Simulation summary

At the DFT-r2SCAN level, MgAu6Ge (magnesium gold germanide) in P4/mmm, tetragonal shows a plasma frequency of 5.67 eV, a rms Fermi velocity of 7.99 ×10⁵ m/s, a resistivity times mean free path of 12.9 ×10⁻¹⁶ Ω m², a lowest plasma frequency of 5.57 eV, a highest plasma frequency of 5.71 eV and a resistivity times mean free path along best axis of 12.8 ×10⁻¹⁶ Ω m². According to DFT-r2SCAN, Na2Be2Si3O9 in Pnma, orthorhombic has a bulk over shear modulus of 1.52, a longitudinal sound speed of 7.36 km/s, a transverse sound speed of 4.36 km/s, a mean sound speed of 4.82 km/s, a Debye temperature of 631 K and a minimum lattice thermal conductivity of 1.7 W/(m K).